r2SCAN predicts that Na3LiO2 (Pn-3m) (remark: doubtful: it includes the strain energy of another functional's geometry) has an energy of mixing from Li2O and Na2O in the Fm-3m structure of 92.48 meV/atom.
PBE predicts that NaLiO (F-43m) (remark: doubtful: the cell and its end members may not have kept one structure) has an energy of mixing from Li2O and Na2O in the Fm-3m structure of 141.0 meV/atom.